First-principles data

- MgSiO3 (R3c): N12 bulk modulus 241 GPa; vs measured: MgSiO3 (GdFeO3-type perovskite, Pnma): bulk modulus 254 GPa (isothermal, from high-pressure compression)
- Sr2BiNbO6 (R-3): GGA-PBEsol bulk modulus 129 GPa
- TaRuAgCu intermetallic (Pmmm): MACE-MPA-0 (machine-learned potential) bulk modulus 174 GPa
- KTiF2BrCl (I4/mmm): GGA-PBEsol bulk modulus 49 GPa
- HfTa3C2As2 (P3m1): MACE-MPA-0 (machine-learned potential) bulk modulus 224 GPa
- TlPN2 (Fd-3m): GGA-PBEsol bulk modulus 186 GPa
- NaLaHfSnO6 (R3): GGA-PBEsol bulk modulus 148 GPa
- TiTa2Mo intermetallic (F-43m): HSE06 bulk modulus 198 GPa
- ordered YMn2Sn1.5Si0.5 (Amm2): SevenNet-l3i5 (machine-learned potential) (remark: not the ground state) bulk modulus 75 GPa
- AlInGaAsP2 (C222_1): SOGGA bulk modulus 76 GPa
- rubidium indium scandium sulfide Rb2InScS4 (P2/m): MACE-MPA-0 (machine-learned potential) bulk modulus 43 GPa
- La6AsP3 (Cm): MACE-MPA-0 (machine-learned potential) bulk modulus 38 GPa